Within RPBE on rescaled r2SCAN geometries, the V_C–N complex in tungsten carbide WC (P-6m2, No. 187) (N coordination: 6 W + 2 C, vacancy E_f included, N ref.: NH3 with H2 evolved, C ref.: pure element) (remark: not checked against measurements) is found to have a solution energy (without zero-point energy) of 0.26 eV and a solution energy (with zero-point energy from r2SCAN) of -0.15 eV. The etch step (*Si)2(*SiF)SiF → the surface without it + SiF2(g) (SiF2 leaving, with its neighbour's F; doped with P; P in place of a subsurface Si, two bonds from the site) on F-terminated Si(100)-(2×1) (one F per dimer atom) (cell area 1.18 nm²) was studied in rev-vdW-DF2//r2SCAN+rVV10 (remark: r2SCAN+rVV10 missed its lab check on desorption; for the first to leave a perfect terrace; for very heavy doping, and the dopant's effect is uncertain by about 0.1 eV), where its desorption energy of the gaseous product equals 0.44 eV.